Computed values

## Cd3HgSe2STe [Cm]
Stillinger-Weber (force field) results
bulk modulus K: 52 GPa

## ZnHg2Te3 [I-4m2]
DFT-PBEsol results
bulk modulus K: 44 GPa